conversion of adsorbed N<sub>2</sub>H<sub>4</sub> and adsorbed chlorine into adsorbed NH<sub>2</sub>NH and adsorbed HCl on Mo(110) / rev-vdW-DF2 (remark: not checked against measurements) / reaction energy (each species adsorbed separately): 1.23 eV
cyclo[C(C(CH<sub>2</sub>)(CH<sub>3</sub>))CHCHC(CH<sub>3</sub>)CHCH]* → cyclo[C(C(CH)(CH<sub>3</sub>))CHCHC(CH<sub>3</sub>)CHCH]* + H* on Ru(0001) / rev-vdW-DF2 (remark: not checked against measurements) / reaction energy (each species adsorbed separately): -0.21 eV